compound & symmetry & case & method & remark & result \\
\hline
bare W(110) & - & C atom (bonded to H and 2 C, and to 3 W of the surface) of intact adsorbed Ru(EtCp)2, coverage 0.88 per nm² & r2SCAN ΔSCF on r2SCAN+rVV10 geometries & its lab check passed, but had no case like this; partly dissociated, with a bond stretched by over 18% & C 1s BE (vs. EF, one-point calibration to experiment) 284.67 eV \\
the gas-phase dissociative ionization e⁻ + TiF2(OH)2 → TiF2(OH)⁺ + OH + 2 e⁻ & - & - & PBE0-D3(BJ)//ωB97X-D3(BJ) & not checked against measurements & thermodynamic threshold energy at 0 K 13.03 eV \\
reaction AlCpI2* → AlCpI* + I* on Al/Sc-terminated Al3Sc(111) & - & - & RPBE//rev-vdW-DF2 & this method puts whole depositions too far uphill & reaction energy at infinite separation of the adsorbed species -0.28 eV \\
Si & - & S interstitial migration, path: the lowest for long-range travel, charge 0 & r²SCAN & - & diffusion energy barrier 1.43 eV \\
the reaction Ru(Me-amd)(CO)* → Ru(CO)* + Me-amd* on Ru(0001) precovered with 9.8 O per nm² & - & 1.02 nm² cell, Me-amd: N,N'-dimethylacetamidinate & RPBE//rev-vdW-DF2 & DFT didn't follow the whole path; it binds differently on the clean surface & ETS(covered) − ETS(clean), both relative to the gas phase 2.78 eV \\
hydroxylated monoclinic HfO2(-111), with 2.3 terminal OH and 2.3 bridging OH per nm² & - & band of the O-H stretch of hydrogen-bonded OH bonded to two Hf (the higher in wavenumber of 2 such; one mode per cell) at the reacting site after the step O-H* + WF6 → O-WF5* + HF, 1.3 nm² cell & rev-vdW-DF2 & the product may have lower forms & mean internuclear distance r of the bonds taking part in the stretch 0.985 Å \\
interstitial O in amorphous In-Ga-Zn-O with an In:Ga:Zn atomic ratio of 10:1:1 & - & peroxide dumbbell when relaxed at charge 0, O–In bonds of 2.18/2.26 Å at one end and 2.16/2.22 Å at the other, εF at CBM, vs. ½O₂ & r²SCAN & a learned potential made the glass; not checked against measurements, and a related check on crystals missed; one site in one model & energy required to form the defect in charge state 0 0.92 eV; energy required to form the defect in charge state -2 0.06 eV \\
quartz (SiO₂) & P3₂21 & C incorporated on the O sublattice next to C incorporated on the O sublattice, charge +1, spin 1/2, about C1 symmetry, nucleus: O with 2 Si at 1.59 to 1.62 Å, 3.78 Å from the atom with the most spin & HSE06 & this charge is never the stable one & local p-channel spin population (PAW-sphere projection) 0.008 electrons \\
the gas-phase dissociation Mg(NH2)(OiPr)⁺ → Mg(NH2) + OiPr⁺ (rearranged) & - & - & ωB97M-V//ωB97X-D3(BJ) & not checked against measurements & dissociation energy at 0 K 1.13 eV \\
amorphous InGaZnO₄ with a low mass density of 5.24 g cm⁻³ & - & O atom (bonded to 3 In; 3.98 Å from the defect) at interstitial H (charge +1; as a hydroxyl; nearest metals Zn at 2.6 Å, Zn at 2.6 Å, In at 2.8 Å, In at 2.9 Å and Ga at 3.2 Å) & HSE06 on r2SCAN geometries & such values missed their lab check; a learned potential made the glass & electric quadrupole coupling constant C_Q of the O-17 nucleus 6.14 MHz \\
dissociative electron ionisation of isolated Ir(C₂H₄) (products: Ir⁺, C₂H₄, 2 e⁻) & - & - & r2SCAN-D4//ωB97X-D3(BJ) & not checked against measurements; a ground state's spin is unsure & thermodynamic threshold energy at 0 K 11.05 eV \\
Al₂O₃ (amorphous, bare surface) & - & reaction SiMe3(NMe2) → SiMe3* + NMe2* (dissociative adsorption), 1.11 nm² surface cell & r2SCAN+rVV10 & not checked against measurements; one patch of a glass that a learned potential made & adsorption energy E_ads of the reactant (negative = exothermic) -1.97 eV; relative energy of the product (non-interacting reactants taken as zero) -2.20 eV; reaction energy (from the separated reactants to the product, at the best site found) -2.70 eV \\
an isolated pair of neutral V and Pb atoms & - & lowest electronic state found, head-on collision, by centre-of-mass energy & scalar-relativistic r2SCAN & not checked against measurements & closest-approach distance at 300 eV 0.894 Å; closest-approach distance at 1000 eV 0.654 Å; closest-approach distance at 3000 eV 0.4684 Å \\
bare Pnma-NiSi(010) (shortest cell edge along b) & - & C atom (in C4H10AlO; bonded to 3 H and Al) of reacted AlMe2(OiPr) (split into C4H10AlO (on Ni and Si) and CH3 (on Si)), at a coverage of 0.44/nm² & RPBE ΔSCF on r2SCAN+rVV10 geometries & not checked against measurements; the thin slab distorts; the surface is metastable, as it has a lower form; other products may be lower & C 1s core-level shift vs. C bonded to 3 H and Al in gaseous AlMe2(OiPr) (adsorbate-free surface work function added) -1.67 eV \\
F on O's site in amorphous In-Ga oxide (In:Ga = 1:5) & - & at an O site originally bonded to Ga at 1.85 Å, Ga at 1.85 Å, Ga at 1.89 Å, Fermi level at the conduction band minimum, against ½F2 and ½O2 & HSE06 & a learned potential made the glass; not checked against measurements; one site in one model; the ion has left its site, so it's more like an interstitial near a neutral vacancy & energy required to form the defect in charge state -1 0.80 eV \\
HCOO* → CO₂* + H* on Mo(110) & - & - & rev-vdW-DF2 & not checked against measurements & reaction energy at infinite separation of the adsorbed species -0.12 eV \\